amorphous GeS2, reaction Ge-S + H2O → Ge-OH + H-S of one molecule with one Ge-S bond, at one 2.14 Å bond picked for a low transition state and for a low product, with the attacked Ge bonded to 3 S, and the leaving S to 2 Ge at an angle of 100° to the bond, in the product
functional: r²SCAN+rVV10
remark: a learned potential made the glass; the attacked bond doesn't fully break
Bader effective charge of the Ge being attacked: 1.68 e
QTAIM charge of the leaving S atom: -0.34 e
Bader charge q of the O from the incoming molecule: -1.23 e
net Bader charge on the transferring H: 0.07 e